Ca2PBr (R-3m), temperature: 300, mass of: P, mass: 74.9; Boltzmann equation in r2SCAN+rVV10, with P's mass set to 74.9; share of κ_lat due to interband phonon tunnelling at room temperature (r2SCAN, Boltzmann equation, mass substitution on one element) 3.45 %; 4-phonon to total scattering rate ratio τ_4ph⁻¹/τ_tot⁻¹ for heat-carrying modes with one element's mass rescaled (phonon BTE, r2SCAN, 300 K) 15.8 %; Λ50 at room temperature (phonon BTE, r2SCAN, mass of one element changed) 10.0 nm; lattice thermal conductivity along the a axis at room temperature from the Boltzmann transport equation in r2SCAN with the atomic mass of one element changed 3.19 W m-1 K-1; b-axis lattice thermal conductivity at room temperature (BTE, r2SCAN) with the atomic mass of one element changed 3.19 W m-1 K-1; c-axis lattice thermal conductivity at room temperature from the Boltzmann transport equation in r2SCAN with the atomic mass of one element altered 1.92 W m-1 K-1
Al6WO12 (R-3), temperature: 300, mass of: W, mass: 96.0; Boltzmann equation in r2SCAN, with W's mass set to 96; share of κ_lat due to interband phonon tunnelling at room temperature (r2SCAN, Boltzmann equation, mass substitution on one element) 14.96 %; 4-phonon to total scattering rate ratio τ_4ph⁻¹/τ_tot⁻¹ for heat-carrying modes with one element's mass rescaled (phonon BTE, r2SCAN, 300 K) 3.4 %; Λ50 at room temperature (phonon BTE, r2SCAN, mass of one element changed) 25.2 nm; lattice thermal conductivity along the a axis at room temperature from the Boltzmann transport equation in r2SCAN with the atomic mass of one element changed 7.07 W m-1 K-1; b-axis lattice thermal conductivity at room temperature (BTE, r2SCAN) with the atomic mass of one element changed 7.07 W m-1 K-1; c-axis lattice thermal conductivity at room temperature from the Boltzmann transport equation in r2SCAN with the atomic mass of one element altered 8.13 W m-1 K-1
Mg2SnGeP4 (I-4, #82), temperature: 300, mass of: Mg, mass: 300.0; Boltzmann equation in r2SCAN, with Mg's mass set to 300; share of κ_lat due to interband phonon tunnelling at room temperature (r2SCAN, Boltzmann equation, mass substitution on one element) 0.28 %; 4-phonon to total scattering rate ratio τ_4ph⁻¹/τ_tot⁻¹ for heat-carrying modes with one element's mass rescaled (phonon BTE, r2SCAN, 300 K) 8.2 %; Λ50 at room temperature (phonon BTE, r2SCAN, mass of one element changed) 494.0 nm; lattice thermal conductivity along the a axis at room temperature from the Boltzmann transport equation in r2SCAN with the atomic mass of one element changed 11.65 W m-1 K-1; b-axis lattice thermal conductivity at room temperature (BTE, r2SCAN) with the atomic mass of one element changed 11.65 W m-1 K-1; c-axis lattice thermal conductivity at room temperature from the Boltzmann transport equation in r2SCAN with the atomic mass of one element altered 10.77 W m-1 K-1
CdGa4As4S (R3m, #160), temperature: 300, mass of: Cd, mass: 200.6; Boltzmann equation in r2SCAN, with Cd's mass set to 200.6; share of κ_lat due to interband phonon tunnelling at room temperature (r2SCAN, Boltzmann equation, mass substitution on one element) 1.00 %; 4-phonon to total scattering rate ratio τ_4ph⁻¹/τ_tot⁻¹ for heat-carrying modes with one element's mass rescaled (phonon BTE, r2SCAN, 300 K) 12.0 %; Λ50 at room temperature (phonon BTE, r2SCAN, mass of one element changed) 62.9 nm; lattice thermal conductivity along the a axis at room temperature from the Boltzmann transport equation in r2SCAN with the atomic mass of one element changed 16.84 W m-1 K-1; b-axis lattice thermal conductivity at room temperature (BTE, r2SCAN) with the atomic mass of one element changed 16.84 W m-1 K-1; c-axis lattice thermal conductivity at room temperature from the Boltzmann transport equation in r2SCAN with the atomic mass of one element altered 5.15 W m-1 K-1